{"formula": "HfZrO4", "sg": "No. 7", "case": "Pt substituting for Hf, net spin 0 μB at charge -2 and 1 μB at charge -3, in a metastable form at charge -3", "xc": "HISS", "remark": "one charge is never the lowest (negative U); this method missed its lab check", "trap level Et − Ev (2-/3-) [eV]": 5.54, "trap depth Ec − Et (2-/3-) [eV]": 0.96}
{"formula": "decomposition of adsorbed TiCl4 to adsorbed TiCl3 and adsorbed Cl on silicon-terminated C54 TiSi2(111) with 17.6 preadsorbed titanium atoms per square nanometer", "case": "1.36 nm² cell", "xc": "harmonic transition-state theory on rev-vdW-DF2", "remark": "this method missed its lab check on clean surfaces' barriers; the program warned about an electronic state; may be too fast, as any rise to the separated fragments isn't counted", "log10 of the reactive sticking coefficient at 300 °C": 0.0}
{"formula": "baddeleyite-type HfO2", "case": "B interstitial, net spin 0 μB at charge +1 and 1 μB at charge 0", "xc": "DD-r2SCAN", "remark": "one charge is never the lowest (negative U); such values missed their lab check", "relaxation energy in charge state +1, from the equilibrium geometry of charge state 0 [eV]": 1.55, "Huang–Rhys factor on the q = +1 potential energy surface, starting from the q = 0 structure": 37, "ħΩ (charge +1, +1/0 configuration coordinate) [meV]": 38, "ħΩ (charge 0, +1/0 configuration coordinate) [meV]": 37}
{"formula": "second transition state in the aqueous cleavage of the Si-N bond of Si(NHSiH3)(NH2)2-NHSiH3 (a cluster model of silicon nitride) by water", "case": "3 further explicit waters, in pure water, associative path; at this point: H transfer", "xc": "B3LYP-D4/C-PCM", "silicon–nitrogen separation along the bond to the leaving group [Å]": 1.925, "magnitude of the imaginary vibrational frequency [cm-1]": 898}
{"formula": "gaseous ZrCl(OEt)", "case": "name: chloro(ethoxo)zirconium", "xc": "ωB97M-V//ωB97X-D3(BJ)", "remark": "a ground state's spin is unsure", "E(anion//anion) − E(anion//neutral) [eV]": -0.15}
{"formula": "Gd–Ge co-doped polar o-phase ZrO2 (Pca2_1) with Gd on 6.25% and Ge on 3.12% of cation sites, compensated by vacancies on 1.56% of O sites", "case": "stress-free, one quasi-random Zr29Gd2GeO63 cell", "xc": "PBEsol", "remark": "not checked against measurements", "orientationally averaged ε∞": 5.40}
{"formula": "the gas-phase ion-pair formation e⁻ + RuOI2 → RuI2⁺ + O⁻ + e⁻", "xc": "B2GP-PLYP-D3(BJ)//ωB97X-D3(BJ)", "remark": "not checked against measurements; a ground state's spin is unsure", "thermochemical threshold at 0 K [eV]": 12.25}
{"formula": "isolated Ru adatom on Cu(111) whose top layer contains Mn at a fraction of 1/4", "xc": "r2SCAN+rVV10", "remark": "not checked against measurements; functionals disagree on its spin; the added element's arrangement is assumed", "adatom migration barrier for hopping in the most favourable direction [eV]": 0.347, "exchange-mechanism migration barrier of the adatom at the surface [eV]": 0.755}